1. the aqueous cleavage of the Si-N bond of Si(CH2SiH3)(OH)2-NHSiH3 (a cluster model of SiCN) by HO2⁻ (keeping its O-O bond), 3 further explicit waters, etchant at 1 mol/L, associative path: PBE0-D3(BJ)/SMD//B3LYP-D4 (remark: this method missed its lab check; the change with temperature is unreliable; ωB97M-V's Si-N barriers are far below those from measured etch rates) log10 of the per-bond transition state theory rate in s⁻¹ at 80 °C in 1 M etchant 3.5